First-principles data

r²SCAN predicts that Zn3NaKO4 in Cm, monoclinic has a theoretical E_gap of 1.7 eV.

DFT-LDA predicts that K2RbCsI4 in P2/m, monoclinic (P = 2 GPa) has a theoretical E_gap of 4.0 eV.

r²SCAN predicts that Ge2Sn in I-4m2, tetragonal has a softest optical mode frequency at q = 0 (negative if unstable) of 55.61 cm⁻¹, a mean κ_lat (T = 300 K) of 25.73 W/m-K, a lattice thermal conductivity perpendicular to the c axis at 300 K of 27.29 W/m-K, a lattice thermal conductivity κL along c at 300 K of 22.62 W/m-K and an average κL at 300 K (isotopically pure) of 28.10 W/m-K.

HSE gives MoV in Pm-3m, cubic (1/1 superlattice) a cell volume per atom of 14 Å³ per atom.

r²SCAN+rVV10 gives ReWSe2Te2 in P3m1 a crystal density of 9.382 g/cm³, a mean nearest-neighbour distance of 2.590 Å, a lattice parameter along the a axis of 3.446 Å, a cell length c of 13.48 Å and an average Re-site bond length (6 nearest neighbors) of 2.604 Å.

DFT-LDA predicts that β-plumbic oxide (uniaxial strain ε = +1.5% along [100]) (remark: doubtful: the cells may differ in a second way, such as a distortion that only some of them made, so their differences needn't come from the stated change) has a theoretical lowest direct bandgap of 0.426 eV.

DFT-LDA gives KSr2O6I in R-3 (-0.75% biaxial strain in the (11-20) plane) (remark: doubtful: the cells may differ in a second way, such as a distortion that only some of them made, so their differences needn't come from the stated change) a total energy per atom referenced to zero strain of -0.175 meV atom⁻¹ and an avg. in-plane stress (+ = tension) of -0.620 GPa.

GGA-PBEsol gives ZnCo3Ca2 in R-3m, rhombohedral a polycrystalline transverse sound velocity of 2.563 km/s and a Debye characteristic temperature from elastic data of 342.3 K.

r²SCAN gives Pd2BaSi in R-3m, rhombohedral a crystal density of 6.936 g/cm³, a mean nearest-neighbour distance of 2.737 Å, a lattice parameter along the a axis of 4.292 Å, a cell length c of 17.03 Å and an average Si-site bond length (6 nearest neighbors) of 2.531 Å.

r²SCANh predicts that Ag2MgGeTe4 in I-42m, tetragonal has a theoretical E_gap of 0.9 eV.

r²SCAN+rVV10 predicts that HfSTe in P-3m1 has a DOS within ~0.2 eV of EF of 0.250 states/eV per atom.

rSCAN gives Al4PAsSb2 in P-4m2, tetragonal a cell volume per atom of 25 Å³ per atom.

GGA-PBEsol gives Fe2YSi2 in I4/mmm, tetragonal a DOS within ~0.2 eV of EF of 0.952 states/eV per atom.

rVV10 predicts that ReNCl4 (rhenium nitride tetrachloride) in I4, tetragonal has a softest optical mode frequency at q = 0 (negative if unstable) of 94.48 cm⁻¹.

r²SCAN predicts that In2RuFeSc2 in Amm2, orthorhombic has a softest optical mode frequency at q = 0 (negative if unstable) of 112.5 cm⁻¹.

SOGGA gives CoPd3 in P4/mmm (-2% biaxial strain in the (001) plane) (remark: without LO-TO splitting) a highest Γ-point phonon frequency of 263 cm⁻¹.